Simulation summary

Q: What does r²SCAN give for CaNb2O6 [Pbcn]?
A: The electric field gradient Vzz at Ca is -1.26 ×10²¹ V/m², the Ca-site field-gradient asymmetry parameter is 0.35, the magnitude of CQ(Ca) is 1.24 MHz, the highest NQR transition frequency for Ca is 0.262 MHz, the electric field gradient Vzz at Nb is 7.29 ×10²¹ V/m² and the Nb-site field-gradient asymmetry parameter is 0.63.

Task: estimate the r²SCAN result for Cu2SeS [I-42d].
Answer: electric field gradient Vzz at Cu 1.66 ×10²¹ V/m², Cu-site field-gradient asymmetry parameter 0.99, magnitude of CQ(Cu) 8.80 MHz, highest NQR transition frequency for Cu 5.07 MHz, electric field gradient Vzz at Se 1.17 ×10²¹ V/m² and Se-site field-gradient asymmetry parameter 0.00